nickel iron oxide (NiFe2O4) in P4122, tetragonal by r²SCAN => volumetric mass density 5.44 g cm⁻³, E_hull (compound itself excluded from the hull) -46 meV atom⁻¹, E_coh 5.19 eV/atom [measured: NiFe2O4 (inverse spinel, Fd-3m): density 5.33 g/cm³ (powder)]
Cd2AlAsCl4 in I41/a by r²SCAN+rVV10 => volumetric mass density 3.68 g cm⁻³, E_coh 3.05 eV/atom
cerium nickel oxide (Ce7Ni2O16) in I4/mmm, tetragonal by r²SCAN+U => volumetric mass density 6.97 g cm⁻³, E_hull (compound itself excluded from the hull) 94 meV atom⁻¹
ZnAl2GeAs4 in I-4, tetragonal by r²SCAN+rVV10 => volumetric mass density 4.54 g cm⁻³, E_hull (compound itself excluded from the hull) 16 meV atom⁻¹, E_coh 3.58 eV/atom